First-principles data

crystal, space group, system, theory, remark, result
MgHfNbC, "P2/m, monoclinic", -, r2SCAN, -, Debye temperature (elastic) 376.8 K
SrNi2Ga2, "I4/mmm, tetragonal", on the lattice of SrNi2Si2, r²SCAN+rVV10, -, electronic density of states near the Fermi level (within about 0.2 eV) 0.687 states/eV per atom
Si2H2Cl4, "P21/c, monoclinic", at 2 GPa, r²SCAN+rVV10, -, volume 19.5 Å³/atom
Cr2Cu4Al5In3, "C2, monoclinic", -, PBEsol, -, calculated density 6.119 g/cm³; mean distance to the closest neighbouring atom 2.552 Å; length of lattice vector a 6.065 Å; lattice parameter b 12.39 Å; length of lattice vector c 6.050 Å; β (conventional cell) 90.69 °
Zr4PSe5, "C2/m, monoclinic", "+2.4% biaxial strain in the (001) plane, other dimensions held", r2SCAN, -, mean distance to the closest neighbouring atom 2.670 Å; minimum first-shell distance around Se 2.686 Å; longest Se–neighbour distance in the first coordination sphere 2.870 Å
CaGe2O5, P-1, -, AM05, -, reciprocal of the direction-averaged inverse hole effective mass 2.671 mₑ
WNb3Se8, P-6m2, -, GFN1-xTB (tight binding), -, electronic density of states near the Fermi level (within about 0.4 eV) 0.850 states/eV per atom
Mn5Ni6Al, "Immm, orthorhombic", -, TM, doubtful: it includes the strain energy of another functional's geometry, formation energy from the elements -0.18 eV/atom
TiGeO4, "Cmmm, orthorhombic", -, SevenNet-0 (machine-learned potential), -, G_Hill 106.5 GPa; VRH-averaged elastic modulus E 269.2 GPa; ν (Hill average) 0.264; longitudinal wave velocity of the polycrystalline aggregate 8.170 km s⁻¹; vt (polycrystal) 4.623 km s⁻¹; Debye temperature (elastic) 704.6 K
CdO, Fm-3m, -1% biaxial strain in the (001) plane, PET-OMat-S (machine-learned potential), -, E_strain 1.522 meV atom⁻¹; avg. in-plane stress (+ = tension) -1.793 GPa
LaRh3B, "Pm-3m, cubic", -, r²SCAN+rVV10, -, bulk modulus 184 GPa
Ta2Ir, "I4/mmm, tetragonal", -, r2SCAN, -, electronic density of states near the Fermi level (within about 0.2 eV) 0.936 states/eV per atom; mean carrier speed at the Fermi energy 3.723 10⁵ m/s; G_Hill 46.52 GPa; VRH-averaged elastic modulus E 131.6 GPa; second-order elastic constant C11 354.1 GPa; second-order elastic constant C12 193.2 GPa